wurtzite GaN (space group P63mc), interstitial Pt, charge +1, spin 1/2, about C1 symmetry, nucleus: Ga with 4 N at 1.89 to 2.05 Å and 1 Pt at 2.48 Å, 2.48 Å from the atom with the most spin | PBEsol on HSE06 geometries (remark: the isotropic part lacks core polarization) | ⁶⁹Ga isotropic hyperfine coupling: -56.5 MHz | b(⁶⁹Ga) (axial hf term, A∥ = a + 2b): -3.17 MHz
beta-Ga$_2$O$_3$ (space group C2/m), Mn atom occupying a Ga lattice site, charge -1, spin 5/2, on the Ga site with 6 O at a mean 2.00 Å, about Cs symmetry, nucleus: Ga with 4 O at 1.80 to 1.87 Å, 3.37 Å from the atom with the most spin, mean of 2 alike | DD-PBE0 on HSE06 geometries (remark: the isotropic part lacks core polarization) | ⁶⁹Ga isotropic hyperfine coupling: 8.36 MHz | b(⁶⁹Ga) (axial hf term, A∥ = a + 2b): 0.50 MHz
zinc-blende GaAs (space group F$\bar{4}$3m), vanadium atom occupying a Ga lattice site, charge -1, spin 3/2, about C3v symmetry, nucleus: Ga with 4 As at 2.42 to 2.46 Å, 3.93 Å from the atom with the most spin, mean of 3 alike | DD-PBE0 on HSE06 geometries (remark: rough, as it's sensitive to the k-mesh; the isotropic part lacks core polarization) | ⁶⁹Ga isotropic hyperfine coupling: 15.4 MHz | b(⁶⁹Ga) (axial hf term, A∥ = a + 2b): 0.38 MHz
zinc-blende GaP, N atom occupying a P lattice site next to a vacancy on the P sublattice, charge 0, spin 1/2, about C1 symmetry, nucleus: Ga with 3 P at 2.38 to 2.48 Å, 3.94 Å from the atom with the most spin | HSE06 hybrid DFT (remark: this charge is never the stable one; the isotropic part lacks core polarization) | ⁶⁹Ga isotropic hyperfine coupling: 501 MHz | b(⁶⁹Ga) (axial hf term, A∥ = a + 2b): 14.3 MHz